r²SCAN predicts that a (0001)-oriented surface of cadmium metal (Cd) (P63/mmc) (17.4 Å slab, relaxed in the 1×1 cell, cut between atomic planes 2.90 Å apart) has a work function of 3.87 eV. As measured, Cd (hexagonal close-packed, P63/mmc) has a work function of 4.07 eV (photoelectric).